DFT results

SevenNet-l3i5 (machine-learned potential) gives the ruthenium palladium germanide RuPd3Ge4 [Pm] a formation energy of -0.41 eV per atom. r2SCAN meta-GGA gives RuCo4Cu4 intermetallic [I4/mmm] a formation energy of 0.17 eV per atom. HSE06 hybrid DFT gives MnPd5 intermetallic [Amm2] (remark: doubtful: it includes the strain energy of another functional's geometry) a formation energy of -0.34 eV per atom. r2SCAN meta-GGA predicts that Ag2CuAsSe4 [Aem2] (remark: doubtful: it includes the strain energy of another functional's geometry) has a formation energy of -0.07 eV per atom.